First-principles data

rock-salt LaN (Fm-3m), (210) surface, ending in LaN over LaN, from the bulk band edges by r²SCAN → electron affinity χ 2.36 eV
(100) Ta<sub>2</sub>Ni<sub>3</sub>S<sub>8</sub> surface (Pbam), S-terminated, with Ni, S, S, Ta and S beneath, from the bulk band edges by HSE06 → electron affinity χ 5.02 eV
(001) MgGaMoO<sub>4</sub> surface (Imma), Mg<sub>2</sub>O<sub>4</sub>-terminated, with Ga beneath, from the bulk band edges by HSE06 → electron affinity χ 2.65 eV
(111) spinel FeSc<sub>2</sub>S<sub>4</sub> surface, terminated by a half-occupied layer of Sc, with Fe beneath, from the bulk band edges by r²SCAN → electron affinity χ 3.99 eV
(001) BaCaMnTe<sub>3</sub> surface (Cmcm), terminated by a half-occupied layer of Ca, with Te beneath, from the bulk band edges by HSE06 → electron affinity χ 2.65 eV
(110) ordered Ge<sub>0.125</sub>Si<sub>0.875</sub> surface (P-43m), GeSi<sub>3</sub>-terminated, with 4 Si beneath, from the bulk band edges by HSE06 → electron affinity χ 4.43 eV
RuNiCa<sub>2</sub>O<sub>6</sub> (20-1) surface (C2/m), terminated by a half layer of O over a half layer of Ru, a half layer of O and Ca, from the bulk band edges by HSE06 → electron affinity χ 5.66 eV
KPO<sub>2</sub>F<sub>2</sub> (potassium difluorophosphate) (Pnma), (001) face, terminated by 2 F, with K beneath, from the bulk band edges by HSE06 → electron affinity χ 1.03 eV